An O atom (bonded to 1 In, 1 Ga and 2 Zn; 2.86 Å from the defect) at interstitial H (charge -1; as a hydroxyl; nearest metals Ga at 2.5 Å, In at 2.6 Å, Zn at 2.8 Å, Zn at 2.9 Å and In at 3.1 Å) in amorphous-phase InGaZnO4 was studied in r2SCAN (remark: such values missed their lab check; a learned potential made the glass; it may ionize in a larger cell; metals trap two of the electrons, and in HSE06 such forms are almost never as stable as charge +1), where its ¹⁷O quadrupolar coupling constant C_Q equals -1.56 MHz and its quadrupolar asymmetry equals 0.10.
Interstitial F at the dislocation whose line lies at 60° to its 1/2⟨110⟩ Burgers vector in Al [Fm-3m] (Burgers vector 1/2⟨110⟩, line along ⟨110⟩, glide plane (111), one defect per 8.5 Å of line) was studied in RPBE on PBEsol geometries (remark: the same calculation in r2SCAN missed its lab check), where its binding energy to the dislocation (positive = attractive) equals 0.60 eV.
Within rev-vdW-DF2, AlHI2 adsorbed on CoAl(110) exposing both Al and Co atoms (remark: an adsorbate has partly split; some starts fell apart, so it may be short-lived) is found to have an adsorption zero-point energy difference, adsorbed minus free state of 0.02 eV, a net Bader charge of the adsorbate of 0.13 e, a change in work function due to adsorption of one adsorbate per 0.91 nm² of -0.37 eV and a largest harmonic frequency of the adsorbed species of 1881 cm-1.
Within RPBE//rev-vdW-DF2, the bond-breaking step CO2* → CO* + O* on oxygen-precovered rhodium (111), 6.0 O nm⁻² (1.01 nm² cell) (remark: the barrier may be too high, as the path starts above the reactants' lowest state) is found to have a reverse activation energy relative to the separately adsorbed products of 1.42 eV, an E_TS relative to the gas-phase reactant of 1.94 eV and a TS energy shift, covered minus clean surface, gas-referenced of 0.86 eV.
Within r²SCAN molecular dynamics, the recoil ejection of H from the surface of H-covered Si(110) with one H adsorbed on each first-layer Si atom (kick along the outward normal to the H atom, which has 1 H-Si bond to the surface and is outermost, 1.25 nm² cell at 0 K, one trajectory after a recoil of 3.803 eV) is found to have a H restoring force (t = 2.09 fs) of 2.70 eV/Å, a H restoring force (t = 4.69 fs) of 2.43 eV/Å, a H restoring force (t = 8.37 fs) of 0.98 eV/Å and a H restoring force (t = 13.33 fs) of 0.45 eV/Å.
Within detailed balance with unit sticking on RPBE//rev-vdW-DF2, MoF4 adsorbed on tetragonal MoSi2(110) with mixed Mo/Si termination (remark: the same calculation in rev-vdW-DF2 missed its lab check on binding energies) is found to have a lg(k_des/s⁻¹) at T = 200 °C of -7.8, a lg(k_des/s⁻¹) at T = 300 °C of -3.2 and a lg(k_des/s⁻¹) at T = 400 °C of 0.1.
Within HSE06+rVV10 on r²SCAN+rVV10 geometries, single Ti atom on suspended single-layer 1H-WSe2 with one V_Se in the top face (remark: not checked against measurements; from below, a trap on the path costs more to leave) is found to have a top-to-bottom penetration barrier (E_b) from the as-landed adsorbed state of 3.78 eV and an E_a for penetration of the sheet from below, from the landing site of 0.89 eV.
the gas-phase reaction MoOCl4 + HOSiH2OSiH2OH → MoO(OSiH2OSiH2OH)Cl3 + HCl (second reactant: a molecular model of a pair of neighbouring silanols; surface modeled: silica) was studied in ωB97X-D3(BJ), where its molar activation entropy from infinitely separated reactants along the singlet reaction path at 1 bar and 298 K equals -194.7 J/(mol K) and its ZPE(TS) − ΣZPE(isolated reactants) for the singlet path equals -8.2 kJ/mol.